a-Al2O3 slab with 7.2 surface OH per nm², GaCl3 adsorbed, lateral cell area: 1.11 nm² / r²SCAN+rVV10 (remark: includes a surface proton's move; one patch of a glass that a learned potential made; the slab has a lower form) / Δμ per cell on adsorption (positive for positive end outward): -0.55 e Å / zero-point energy correction to the adsorption energy: 0.08 eV / adsorption entropy from harmonic vibrational frequencies at 250 °C and 1 bar: -176 J/(mol K)